{"formula": "hexagonal ScMn₆Sn₆", "sg": "P6/mmm", "xc": "r2SCAN", "crystallographic density Dx [g/cm^3]": 7.41, "ΔE vs. competing phases [meV atom⁻¹]": 3, "DOS at the Fermi level [per eV per atom]": 0.54}